DFT results

TiVBr6 in P1, no. 1
functional: r2SCAN+U+rVV10
volume per atom: 28 A^3/atom

Na2PbGe2O7 in C2/c, no. 15
functional: r²SCAN
volume per atom: 13 A^3/atom

CsSn2BS6 in P1, no. 1
functional: r²SCAN
volume per atom: 26 A^3/atom

Hg3BeTe2Cl4 in Cm, no spin
functional: r2SCAN+rVV10
volume per atom: 28 A^3/atom